1. ordered TaMoSe3.5Te0.5 (Pm), point defect Mo_Ta⁰ (next to 4 Se and 2 Te), 24-atom cell, from the pure elements: SevenNet-l3i5 (machine-learned potential) (remark: doubtful: it includes the strain energy of another functional's geometry) E_f 0.29 eV
2. Cu2In2Sb (C2/m), (100) surface, 4.3 Å film: optB86b-vdW density of states within about 0.2 eV of the Fermi energy 0.758 states/eV per atom